Simulation summary

crystal & space group & system & method & remark & result \\
\hline
reaction (Cp)* → cyclo[CCHCHCHCH]* + H* on Si-terminated C54-TiSi2(111) & - & - & harmonic transition-state theory on RPBE//rev-vdW-DF2 & the surface itself rearranges & base-10 logarithm of the forward reaction rate constant in s⁻¹ at 200 °C 4.3; base-10 logarithm of the forward reaction rate constant in s⁻¹ at 300 °C 5.9; base-10 logarithm of the forward reaction rate constant in s⁻¹ at 400 °C 7.1; log10 of the reverse rate coefficient in s⁻¹ per surface site at 300 °C, for unit coverages of the reacting species 9.7 \\
c-[C(CHC)CCHCHCCH(O)]* → CCHCHCC(CHC)CHO* on Ru(10$\bar{1}$5) & - & - & harmonic transition-state theory on rev-vdW-DF2 & this method missed its lab check on barriers & base-10 logarithm of the forward reaction rate constant in s⁻¹ at 200 °C 2.6; base-10 logarithm of the forward reaction rate constant in s⁻¹ at 300 °C 4.5; base-10 logarithm of the forward reaction rate constant in s⁻¹ at 400 °C 5.9; 300 °C reverse rate constant, log10(k/s⁻¹) -2.9 \\
hydroxylated α-cristobalite SiO$_{2}$(101) (single silanols, 4.9 OH/nm²) & - & gain peak (mostly the bend of OH bonded to Si) in the infrared difference spectrum (after less before, reacting groups only, field normal to the surface, 20 cm-1 line width) of the step O-H* + Hf(NEtMe)4 → O-Hf(NEtMe)3* + HNEtMe, lateral cell size 1.6 nm² & r2SCAN+rVV10 & such values missed their lab check in r2SCAN+rVV10; the product may have lower forms & wave number (harmonic) 1209 cm-1 \\
HfO2 & Pca21 & interstitial K, in the lowest form on its migration path & HSE06 & a rival form or path lies close; not checked against measurements & charge-state +1 relaxation volume, Fermi level pinned to the valence band edge 19.0 Å^3; charge-state +1 relaxation volume, Fermi level pinned to the conduction band edge 20.4 Å^3 \\
bare Cu2O(111) & - & ordered monolayer of the phosphonic acid C10H6F17O3P (R-PO(OH)2 → RPO3H* + H*, R = 1H,1H,2H,2H-perfluorodecyl, H* on a surface anion), 1.61 molecules per nm², 1 per cell & optB88-vdW on rev-vdW-DF2 geometries & this kind of calculation missed its lab check; such changes were mostly too negative; a non-stoichiometric surface may be more stable; protons moved, so the layer isn't quite the equation's product; includes a rearrangement of the surface & work function shift ΔΦ on coating (vacuum-level step, excluding band bending) -1.18 eV \\
amorphous In-Ga-O with In:Ga = 1:2 & - & In atom (bonded to 6 O; 3.77 Å from the defect) at an O vacancy holding one H (charge +1; as H on metal; the missing O was bonded to 1 In and 3 Ga; nearest metals Ga at 2.1 Å, Ga at 2.1 Å, In at 2.2 Å, Ga at 2.4 Å and Ga at 3.2 Å) & r2SCAN & not checked against measurements; a learned potential made the glass; without the cell's charged background, about 0.2 eV higher per unit of positive charge; with the core hole its sign may differ & In 1s BE shift (initial state only) vs. mean In BE of the defect-free film 0.05 eV; initial-state In 1s core-level shift (CLS) from the same atom's binding energy in the pristine structure 0.12 eV \\
amorphous Al$_{2}$O$_{3}$ surface with OH at an areal density of 7.2 nm⁻² & - & surface Al atom (bonded to 5 O, and to Cl of the adsorbate; 2.0 Å below the adsorbate-free surface's top heavy atom) beside intact adsorbed HfCl4, surface coverage 0.90 nm⁻² & r2SCAN ΔSCF on r2SCAN+rVV10 geometries & its lab check passed, but had no case like this; one small patch, and a learned potential made the glass; the surface is metastable, as it has a lower form; its calibration, in a metal, may not carry over; a bond of the surface opens & Al 2p3/2 XPS binding energy referred to the vacuum level of the surface before adsorption and calibrated to a single measured peak 79.78 eV \\
gaseous InCl2(OMe) & - & - & PBE0-D3(BJ) & - & smallest In-Cl interatomic distance, central atom to ligand 2.292 Å; upper end of the range of central In to ligand Cl distances 2.310 Å; central-atom-to-ligand In-O distance 1.957 Å; IAO net atomic charge on the central indium atom 1.15 e; q(In) of the central atom from Bader analysis 1.70 e \\
wurtzite ZnO & P63mc & Sn on Zn's site, in the growth that favours it most, with chemical potentials relative to the elements of 0 eV for Sn and -0.48 eV for Zn & r2SCAN with HSE06 band edges & not checked against measurements & E$_{form}$ at the VBM (q = +2) -3.27 eV; E$_{form}$ at the VBM (q = 0) 1.65 eV; midgap formation energy -0.73 eV \\
Ti(NMe2)4 adsorbed on a free monolayer of h-BN & - & adsorbed as the whole molecule, 0.74 per square nanometre & r2SCAN+rVV10 & - & net Bader charge of the adsorbate 0.00 e; vacuum level shift ΔE$_{vac}$ due to adsorption -0.06 eV \\
bare AlN(10-10) & - & surface N atom (bonded to 2 Al, and to S of the adsorbate; 0.4 Å above the adsorbate-free surface's top heavy atom) beside reacted SF6 (split into F3S (on N) and 3 × F (on Al)), coverage 1.08 per nm² & r2SCAN on r2SCAN+rVV10 geometries & other products may be lower; less sure, as electrons probably drifted into a level that the hole pulls down & final-state partial charge on N from Bader analysis, including the charge of the core hole -1.44 e \\
gas-phase reaction AlCl3(AsH3) → AlCl3 + AsH3 & - & - & PBE0-D3(BJ) & this method missed its lab check & bond dissociation enthalpy, ΔH_298 68.6 kJ/mol; entropy of reaction, ΔS$_{rxn}$ (T = 298 K, P = 1 bar) 137 J/(mol K) \\
amorphous-phase Ga$_{2}$O$_{3}$ & - & O atom (bonded to 3 Ga; 1.80 Å from the defect) at interstitial H (charge -1; as a hydroxyl; nearest metals Ga at 2.4 Å, Ga at 2.6 Å, Ga at 2.7 Å, Ga at 2.8 Å and Ga at 2.9 Å) & r2SCAN & such values missed their lab check; a learned potential made the glass; metals trap two of the electrons, and in HSE06 such forms are almost never as stable as charge +1; includes a lasting rearrangement of the glass; the sign means little, as η is near 1 & ¹⁷O quadrupolar coupling constant C_Q -4.68 MHz; EFG asymmetry parameter η 0.99 \\
sodium–vanadium neutral-atom pair in isolation & - & lowest electronic state found, interaction energy divided by the bare nuclear Coulomb repulsion & scalar-relativistic r2SCAN & not checked against measurements; r2SCAN's free V atom has a configuration that isn't the lowest in CCSD(T) & Coulomb screening factor for atoms 2.2 Å apart 0.000124; Coulomb screening factor for atoms 2.4 Å apart -0.000169; Coulomb screening factor for atoms 2.6 Å apart -0.000364 \\
[MoO$_{3}$(C$_{3}$H$_{4}$O$_{3}$)]2− in water & - & distorted trigonal bipyramidal, singlet, ligand bound by 1 alcohol O and 1 carboxyl O; ligand, in any protonation state: L-lactate & ωB97M-V/SMD//B3LYP-D4 with no outer waters & - & Wiberg bond order from Mo to the ligand's alcohol O 0.63; Mo–ligand Wiberg bond order (carboxyl O donor) 0.22; lowest Mo–oxo Wiberg bond index 1.44; highest Mo–oxo Wiberg bond order 1.48 \\
amorphous In-Ga-Zn-O (In:Ga:Zn = 2:1:1) & - & Zn atom (bonded to 5 O at 2.00 to 2.27 Å), undefected host, quenched structure no. 2 & r2SCAN & such values missed their lab check; a learned potential made the glass & ⁶⁷Zn quadrupolar coupling constant C_Q -20.2 MHz; EFG asymmetry parameter η 0.41 \\
one extra H2O molecule (intact or dissociated into two OH groups) in low-density a-InGaZnO$_{4}$ (5.24 g/cm³) & - & at a site beside a void where it rests at charge 0 as two hydroxyls, with O bonded to Zn at 2.10 Å, Zn at 2.25 Å, In at 2.26 Å, and O bonded to Ga at 1.93 Å, Zn at 1.95 Å & HSE06 (relaxed in HSE06) & a learned potential made the glass; not checked against measurements, and a related check on crystals missed; one site in one model & relative energy of the two-OH form (intact molecule taken as zero) -0.03 eV \\
amorphous Ga-Zn-O with Ga:Zn = 1:2 & - & Zn atom (bonded to 4 O; 3.99 Å from the defect) at an O vacancy (charge 0; the missing O was bonded to 4 Zn; nearest metals Zn at 1.5 Å, Zn at 1.5 Å, Zn at 1.8 Å, Ga at 2.9 Å and Zn at 3.0 Å) & r2SCAN & not checked against measurements; a learned potential made the glass; with the core hole its sign may differ & Zn 1s BE shift (initial state only) vs. mean Zn BE of the defect-free film -0.52 eV; initial-state Zn 1s core-level shift (CLS) from the same atom's binding energy in the pristine structure -0.01 eV \\
Mo(CO)(ads) → Mo(ads) + CO(ads) on Mo(111) & - & - & optB88-vdW//rev-vdW-DF2 & the same calculation in rev-vdW-DF2 missed its lab check & transition-state energy relative to the adsorbed reactant 0.13 eV \\
amorphous In-Ga-Zn-O (In:Ga:Zn = 1:2:1) & - & O atom (of those within 4 Å) whose 1s level changes most at an O vacancy (charge 0) & r2SCAN ΔSCF & not checked against measurements; a learned potential made the glass; some sites include a lasting rearrangement of the glass & O 1s XPS binding-energy shift from the element's mean in the defect-free film (16-site average) -0.22 eV; O 1s core-level shift (CLS) from the mean O 1s BE of the defect-free film, minimum across 16 sites -1.14 eV; E$_{b}$(O 1s, highest of 16 sites) − E$_{b}$(O 1s, defect-free film mean) 0.63 eV; 1σ spread of the O 1s core-level binding-energy shift over 16 sites 0.60 eV; O 1s XPS binding energy shift from the oxygen average of the defect-free film, mean of the 4 sites coordinated to 2 Ga and 1 Zn 0.12 eV; average O 1s chemical shift for oxygen bonded to 1 In, 1 Ga and 1 Zn (4 sites, relative to the mean oxygen binding energy in the defect-free film) -0.80 eV \\
clean Si(111)-2x2, adatom model & - & reaction AsH3(g) → AsH2* + H* (dissociative adsorption; AsH2 goes to the Si adatom and H to the Si rest atom) at an adatom and the nearest rest atom (bare Si and bare Si), 1.54 nm² slab cell & RPBE//r2SCAN+rVV10 & r2SCAN+rVV10 missed its lab check on barriers & activation barrier from the adsorbed state 0.18 eV; ΔE‡ measured from the infinitely separated reactants 0.16 eV; reverse barrier 1.84 eV \\
ligand redistribution WOCl$_{4}$(g) + Al(CH$_{3}$)$_{3}$(g) → WO(CH$_{3}$)Cl$_{3}$(g) + Al(CH$_{3}$)$_{2}$Cl(g) & - & - & r2SCAN-D4//ωB97X-D3(BJ) & not checked against measurements & ΔH of reaction at 298 K -64.6 kJ/mol \\
(Y, Gd)-codoped Pbcn HfO$_{2}$ with 3.12% Y and 3.12% Gd on the cation sublattice and 1.56% compensating vacancies on the O sublattice & - & zero stress, one Hf$_{30}$YGdO$_{63}$ special quasirandom structure (SQS) & r2SCAN+rVV10 & - & mean Bader charge on Y atoms 2.27 e; mean Bader charge on Hf atoms 2.73 e; mean Bader charge on Gd atoms 2.20 e; mean Bader charge on O atoms -1.37 e \\
HfF$_{4}$(100) & - & reaction Hf(NMe2)3* + F* → Hf vacancy + HfF(NMe2)3(g) at a top Hf atom (originally bonded to 6 F), lateral cell area of 1.52 nm² & rev-vdW-DF2//r2SCAN+rVV10 & not checked against measurements; a state may be metastable & energy cost of releasing the etch product from the surface into the gas phase 2.25 eV \\